r²SCAN+rVV10 run on Ge(100)-(2×1), with one F on each dimer atom, etch step (*Ge)2GeF2 + HCl(g) → (*Ge)GeClF2 + *GeH (HCl breaking the Ge-Ge back bond; once the site has reacted with 1 F2), 1.28 nm² cell finished: Ge-Cl distance at the transition state (a bond that the reaction forms) = 2.35 Å, Ge-H distance at the transition state (a bond that the reaction forms) = 1.99 Å, scissile Cl–H bond length in the transition structure = 1.47 Å, TS bond distance of the Ge–Ge bond cleaved in the reaction = 2.80 Å, TS imaginary frequency (lower bound) = 626 1/cm